Task: estimate the HSE06 result for the point defect Rh_Ga in monoclinic gallia (in its lowest form at each charge) (remark: the supercell may bias an open shell's anisotropy; not checked against measurements).
Answer: rate of change of the formation energy with equibiaxial tensile strain in (001), charge +2, Fermi level at the top of the valence band -24 meV/% and strain derivative of the defect formation energy under uniaxial tension along [100], charge state +2, Fermi level at the VBM 15 meV/%

Q: What does HSE06 give for the point defect Cu_Ti in anatase (titanium(IV) oxide) (in its lowest form at each charge) (remark: the supercell may bias an open shell's anisotropy; not checked against measurements)?
A: The rate of change of the formation energy with equibiaxial tensile strain in (001), charge -1, Fermi level at the top of the valence band is -65 meV/% and the strain derivative of the defect formation energy under uniaxial tension along [100], charge state -1, Fermi level at the VBM is -26 meV/%.

Q: What does DD-r2SCAN give for a H_i-W_Hf pair in baddeleyite-type hafnium dioxide (in its lowest form at each charge) (remark: the supercell may bias an open shell's anisotropy; not checked against measurements)?
A: The rate of change of the formation energy with equibiaxial tensile strain in (001), charge -1, Fermi level at the top of the valence band is -85 meV/% and the strain derivative of the defect formation energy under uniaxial tension along [100], charge state -1, Fermi level at the VBM is -86 meV/%.

Q: What does HSE06 give for the point defect V_Al in α-aluminium oxide (in its lowest form at each charge) (remark: the supercell may bias an open shell's anisotropy; not checked against measurements)?
A: The rate of change of the formation energy with equibiaxial tensile strain in (001), charge -1, Fermi level at the top of the valence band is -155 meV/%, the rate of change of the formation energy with uniaxial-stress tensile strain along [100], q = -1, Fermi energy at the valence band edge, lowest value over orientations is -68 meV/% and the max. dE_f/dε over orientations (uniaxial stress ∥ [100], tensile ε > 0, q = -1, EF = E_VBM) is -40 meV/%.

Task: estimate the r2SCAN result for Mo on In's site in bixbyite In2O3 [Ia-3] (in its lowest form at each charge) (remark: the supercell may bias an open shell's anisotropy; not checked against measurements).
Answer: lower bound over defect orientations of the formation energy change per unit tensile biaxial strain in the (001) plane, charge +1, Fermi level at VBM 36 meV/%, (dE_f/dε_∥)_max over orientations, (001) biaxial strain, tension positive, q = +1, EF = E_VBM 43 meV/%, rate of change of the formation energy with uniaxial-stress tensile strain along [110], q = +1, Fermi energy at the valence band edge, lowest value over orientations 2 meV/% and max. dE_f/dε over orientations (uniaxial stress ∥ [110], tensile ε > 0, q = +1, EF = E_VBM) 24 meV/%

Task: estimate the HSE06 result for O on N's site next to a vacancy of N in β-Si3N4 [P63/m] (in its lowest form at each charge) (remark: the supercell may bias an open shell's anisotropy; not checked against measurements).
Answer: rate of change of the formation energy with equibiaxial tensile strain in (001), charge -1, Fermi level at the top of the valence band 143 meV/%, rate of change of the formation energy with uniaxial-stress tensile strain along [100], q = -1, Fermi energy at the valence band edge, lowest value over orientations -11 meV/% and max. dE_f/dε over orientations (uniaxial stress ∥ [100], tensile ε > 0, q = -1, EF = E_VBM) 129 meV/%

Q: What does r2SCAN give for the point defect P_O in low quartz (silicon(IV) oxide) (in its lowest form at each charge) (remark: the spin is unsure; the supercell may bias an open shell's anisotropy; not checked against measurements)?
A: The rate of change of the formation energy with equibiaxial tensile strain in (001), charge +1, Fermi level at the top of the valence band is -75 meV/%, the rate of change of the formation energy with uniaxial-stress tensile strain along [100], q = +1, Fermi energy at the valence band edge, lowest value over orientations is -80 meV/% and the max. dE_f/dε over orientations (uniaxial stress ∥ [100], tensile ε > 0, q = +1, EF = E_VBM) is -2 meV/%.

Q: What does r2SCAN give for interstitial O in InGaZnO4 [P2/m] (with its cations ordered, in its lowest form at each charge) (remark: the supercell may bias an open shell's anisotropy; not checked against measurements)?
A: The rate of change of the formation energy with equibiaxial tensile strain in (001), charge +1, Fermi level at the top of the valence band is 67 meV/% and the strain derivative of the defect formation energy under uniaxial tension along [100], charge state +1, Fermi level at the VBM is -5 meV/%.

Task: estimate the r2SCAN result for a V_Zr-V_O pair in monoclinic zirconium oxide (in its lowest form at each charge) (remark: the supercell may bias an open shell's anisotropy; not checked against measurements).
Answer: rate of change of the formation energy with equibiaxial tensile strain in (001), charge -3, Fermi level at the top of the valence band -138 meV/% and strain derivative of the defect formation energy under uniaxial tension along [100], charge state -3, Fermi level at the VBM -158 meV/%

Task: estimate the r2SCAN result for the point defect V_O in bixbyite yttrium(III) oxide (in its lowest form at each charge) (remark: the supercell may bias an open shell's anisotropy; not checked against measurements).
Answer: lower bound over defect orientations of the formation energy change per unit tensile biaxial strain in the (001) plane, charge +1, Fermi level at VBM -10 meV/%, (dE_f/dε_∥)_max over orientations, (001) biaxial strain, tension positive, q = +1, EF = E_VBM -8 meV/%, rate of change of the formation energy with uniaxial-stress tensile strain along [110], q = +1, Fermi energy at the valence band edge, lowest value over orientations -14 meV/% and max. dE_f/dε over orientations (uniaxial stress ∥ [110], tensile ε > 0, q = +1, EF = E_VBM) 8 meV/%

Q: What does HSE06 give for the point defect La_Hf in zircon-type hafnium(IV) silicate (in its lowest form at each charge) (remark: the supercell may bias an open shell's anisotropy; not checked against measurements)?
A: The rate of change of the formation energy with equibiaxial tensile strain in (001), charge +1, Fermi level at the top of the valence band is -285 meV/%, the rate of change of the formation energy with uniaxial-stress tensile strain along [100], q = +1, Fermi energy at the valence band edge, lowest value over orientations is -139 meV/% and the max. dE_f/dε over orientations (uniaxial stress ∥ [100], tensile ε > 0, q = +1, EF = E_VBM) is -133 meV/%.

Task: estimate the DD-r2SCAN result for a V_O-Al_La pair in hexagonal lanthanum(III) oxide (in its lowest form at each charge) (remark: the supercell may bias an open shell's anisotropy; not checked against measurements).
Answer: rate of change of the formation energy with equibiaxial tensile strain in (001), charge +1, Fermi level at the top of the valence band 219 meV/%, rate of change of the formation energy with uniaxial-stress tensile strain along [100], q = +1, Fermi energy at the valence band edge, lowest value over orientations -5 meV/% and max. dE_f/dε over orientations (uniaxial stress ∥ [100], tensile ε > 0, q = +1, EF = E_VBM) 66 meV/%

Task: estimate the r2SCAN result for a vacancy of O next to a vacancy of O in cubic Sc2O3 [Ia-3] (in its lowest form at each charge) (remark: the supercell may bias an open shell's anisotropy; not checked against measurements).
Answer: lower bound over defect orientations of the formation energy change per unit tensile biaxial strain in the (001) plane, charge +1, Fermi level at VBM -16 meV/%, (dE_f/dε_∥)_max over orientations, (001) biaxial strain, tension positive, q = +1, EF = E_VBM -5 meV/%, rate of change of the formation energy with uniaxial-stress tensile strain along [110], q = +1, Fermi energy at the valence band edge, lowest value over orientations -34 meV/% and max. dE_f/dε over orientations (uniaxial stress ∥ [110], tensile ε > 0, q = +1, EF = E_VBM) 30 meV/%

Q: What does HSE06 give for the point defect Ti_Mg in B1 magnesium monoxide (in its lowest form at each charge) (remark: the supercell may bias an open shell's anisotropy; not checked against measurements)?
A: The slope of the defect formation energy versus biaxial strain in the (001) plane (tensile positive) for charge state 0 is -53 meV/% and the slope of defect formation energy vs. axial tensile strain, uniaxial stress in the [110] direction, q = 0 is -25 meV/%.

Task: estimate the HSE06 result for a V_Ge-F_O pair in rutile germanium oxide (in its lowest form at each charge) (remark: the supercell may bias an open shell's anisotropy; not checked against measurements).
Answer: rate of change of the formation energy with equibiaxial tensile strain in (001), charge -2, Fermi level at the top of the valence band -209 meV/%, rate of change of the formation energy with uniaxial-stress tensile strain along [100], q = -2, Fermi energy at the valence band edge, lowest value over orientations -69 meV/% and max. dE_f/dε over orientations (uniaxial stress ∥ [100], tensile ε > 0, q = -2, EF = E_VBM) -46 meV/%

Task: estimate the DD-r2SCAN result for a C_O-Al_Zr pair in hafnium zirconate [#7] (an ordered alloy, in its lowest form at each charge) (remark: the supercell may bias an open shell's anisotropy; not checked against measurements).
Answer: slope of the defect formation energy versus biaxial strain in the (001) plane (tensile positive) for charge state 0 13 meV/% and slope of defect formation energy vs. axial tensile strain, uniaxial stress in the [100] direction, q = 0 35 meV/%